DFT results

At the ωB97X-D3(BJ) level, gas-phase ligand exchange between WH2Cl3 and SiH4 to form WH3Cl2 and SiH3Cl (remark: a structure keeps a stray imaginary mode) shows a r(W–Cl) of the reacting bond in the first reactant of 2.26 Å, a W–Cl Mayer bond order in the first reactant (reacting bond) of 1.14 and a W partial charge in the first reactant (Hirshfeld scheme) of 0.44 e.

At the ωB97X-D3(BJ) level, the pre-reaction complex for the gas-phase abstraction reaction WO2Cl2 + GeH3 → WO2Cl + GeH3Cl (spin doublet) shows a r(W–Cl) of the scissile bond of 2.31 Å, a MBO of the W–Cl bond that breaks in the reaction of 0.97, a distance between the Ge and Cl atoms that become bonded in the reaction of 3.14 Å and a MBO(Ge–Cl) for the bond formed during the reaction of 0.09.

According to ωB97X-D3(BJ), the transition state of the gas-phase protolysis WO2Cl2 + (CH3)2NNH2 → WO2(CH3N(CH3)NH)Cl + HCl (singlet PES) has an interatomic distance R(W-Cl) of the cleaving bond of 2.99 Å, a Mayer bond order for the W-Cl bond being cleaved of 0.26, an interatomic distance R(H-N) of the cleaving bond of 1.41 Å, a Mayer bond order for the H-N bond being cleaved of 0.28, a d(W–N) of the forming bond of 2.06 Å and a MBO of the forming W–N bond of 1.02.

According to ωB97X-D3(BJ), the gas-phase TS connecting WOCl4 + CH3CH(CH3)OH with WO(CH3CH(CH3)O)Cl3 + HCl by protolysis (singlet PES) has an interatomic distance R(W-Cl) of the cleaving bond of 2.76 Å, a Mayer bond order for the W-Cl bond being cleaved of 0.43, an interatomic distance R(H-O) of the cleaving bond of 1.27 Å, a Mayer bond order for the H-O bond being cleaved of 0.33, a d(W–O) of the forming bond of 1.98 Å and a MBO of the forming W–O bond of 0.78.

According to ωB97X-D3(BJ), the gas-phase ligand-exchange TS for WO2(CH3)Cl + Al(CH3)3 → WO2(CH3)2 + Al(CH3)2Cl (singlet PES) has an interatomic distance R(W-Cl) of the cleaving bond of 2.33 Å, a Mayer bond order for the W-Cl bond being cleaved of 1.02, an interatomic distance R(Al-C) of the cleaving bond of 2.78 Å, a Mayer bond order for the Al-C bond being cleaved of 0.14, a d(W–C) of the forming bond of 2.22 Å and a MBO of the forming W–C bond of 0.95.